According to r²SCAN+rVV10 with HSE06 band edges, AlGaN₂ (010) [wurtzite (10-10)] covered by Ag₃Sn (100) (remark: this method failed a lab check: a barrier's change between two metals on one substrate) has an n-type Schottky barrier height of 2.14 eV and a p-type Schottky barrier height of 2.25 eV.

At the r²SCAN+rVV10 level, SiSe₂ (100) with a Sb₂Te (0001) overlayer (remark: this method failed a lab check: work of separation) shows a separation work of 0.153 J m⁻².

At the r²SCAN+rVV10 with HSE06 band edges level, the LaYO₃ (100)/MgGeP₂ (001) heterojunction, coincidence cell 2 shows a valence band offset Ev(LaYO₃) − Ev(MgGeP₂) of -2.35 eV and a conduction band offset Ec(LaYO₃) − Ec(MgGeP₂) of 1.92 eV.

At the HSE06 with r²SCAN's spin-orbit shift level, the Mo₀.₂₅W₀.₇₅S₂/WSSe vdW heterojunction shows a calculated band gap of WSSe of 1.90 eV and a calculated band gap of Mo₀.₂₅W₀.₇₅S₂ of 2.05 eV.